DFT results

Crystal  Space group  Case  Method  Remark  Result
Dy₃CuGeSe₇  P6₃  H interstitial  HSE  4f levels left out  (+/-) transition level above the valence band 1.09 eV; (+/-) transition level below the conduction band 0.95 eV
alpha-quartz SiO2  P3221  C on O's site next to Mg on Si's site  HSE  C_O–Mg_Si(+1) may not be converged  (+/0) donor level above the valence band 4.44 eV; (+/0) donor level below the conduction band 3.34 eV
Si (elemental silicon)  -  pair made of N at a substitutional site and an O interstitial  HSE  -  (+/0) donor level above the valence band 0.30 eV; (+/0) donor level below the conduction band 0.84 eV; (0/-) acceptor level above the valence band 0.97 eV; (0/-) acceptor level below the conduction band 0.18 eV
BiSb₃Te₆  R3̄m  N on the Te site, site 18h at 0.16 0.84 0.12  HSE  -  (0/-) acceptor level above the valence band 0.00 eV; (0/-) acceptor level below the conduction band 0.52 eV